rev-vdW-DF2 run on CoIP [Pca2_1] finished: lattice constant a = 5.328 Å, lattice constant b = 8.171 Å, lattice constant c = 5.885 Å, density = 5.622 g/cm³, mean distance to the nearest neighbour = 2.281 Å, mean spacing of the layers = 8.171 Å
PBE run on roquesite (copper indium sulfide), (110)-oriented surface, 5.9 Å thick film finished: ionization energy = 5.23 eV; vs expt.: CuInS2 (I-42d): ionisation energy = 5.05 eV
PBE run on baddeleyite-type TiO2 [P21/c], (100) surface, 9.4 Å film (remark: doubtful: it includes the strain energy of another functional's geometry) finished: surface energy = 1.03 J/m2; vs expt.: TiO2 (rutile, P42/mnm): mean surface energy = 2.2 J/m² (surface enthalpy)
PBE run on MgO2Zn [P-4m2], neutral vacancy on the Mg sublattice, periodic cell with 64 atoms finished: mean outward shift of the defect site's first shell of neighbours = 0.235 Å, largest shift of a host atom = 0.237 Å
PBE run on Ga2Al3 [C2/m] finished: lattice constant a = 9.496 Å, lattice constant b = 2.945 Å, lattice constant c = 7.137 Å, density = 4.247 g/cm³, mean distance to the nearest neighbour = 2.858 Å, β of the conventional cell = 120.3 °
PBEsol run on zirconium silicate (100) [I-4m2], 3.7 Å thick film finished: electron affinity = 3.58 eV
r2SCAN+D3(BJ) run on HgI2-type zinc chloride, 2D sheet, 1L nanosheet finished: electron affinity = 3.13 eV
LAK run on wulfenite (lead molybdate) finished: mean electron mass = 1.07 m_e
r2SCAN run on BiCaFS2, S-site Br (4-fold site) in a sheet, doped with 25% bromine (remark: doubtful) finished: work function = 5.98 eV
PBE run on Au4Cl3N3 [C2] finished: energy of formation = 0.80 eV/atom
PBEsol run on C2NbZr [R-3m], Zr-site Sc, doped with 25% scandium finished: density of states within about 0.4 eV of the Fermi level = 0.301 states/eV per atom
r2SCAN run on AlIn2P2Sb (11-20) [P-3m1], 7.6 Å thick film finished: work function = 5.25 eV
LDA run on MnNiZn2 (110) [P4/mmm], 3.7 Å thick film finished: surface energy = 2.02 J/m2
PBEsol run on hafnium ditelluride, neutral vacancy on the Hf sublattice in a sheet, periodic cell with 36 atoms finished: height between the outermost atoms = 3.581 Å, mean outward shift of the defect site's first shell of neighbours = -0.035 Å, largest shift of a host atom = 0.072 Å
r2SCAN run on CSi3 [P3m1], Si-site As (next to 1 C), 1 of 27 replaced finished: substitution energy = 0.89 eV
PBE run on MgHg2S2Se [P3m1], (11-20) surface, 8.5 Å film finished: electron affinity = 4.61 eV